First-principles data

| Compound | Space group | Case | Method | Band gap by G0W0 from r2SCAN with spin-orbit coupling [eV] | Splitting of the conduction edge between the spins by G0W0 from r2SCAN with spin-orbit coupling [eV] | Margin from the conduction edge up to the lowest empty d level by G0W0 from r2SCAN with spin-orbit coupling [eV] |
|---|---|---|---|---|---|---|
| MgVO₃ | Cmcm | start: r²SCAN | spin-polarised G0W0 from r²SCAN (with r²SCAN+U's spin-orbit coupling added) | 3.59 | 0.00 | 0.00 |
| BaAg₂MnV₂O₈ | P3̄ | start: r²SCAN | spin-polarised G0W0 from r²SCAN (with r²SCAN+U's spin-orbit coupling added) | 3.00 | 0.05 | 0.26 |